Computed values

tetragonal Co2AlSi [P4/mmm]; PBEsol+SOC (remark: doubtful: it includes the strain energy of another functional's geometry); enthalpy of mixing ΔH_mix from the Pm-3m end members CoSi and CoAl -54.64 meV atom⁻¹
Co4AlSi3 [Im-3m]; DFT-PBEsol; enthalpy of mixing ΔH_mix from the Pm-3m end members CoSi and CoAl -40.87 meV atom⁻¹; Hill-averaged Poisson ratio 0.321; vL (polycrystal) 7.199 km s⁻¹; aggregate shear-wave velocity VS 3.697 km s⁻¹; elastic-constant Debye temperature TD 561.8 K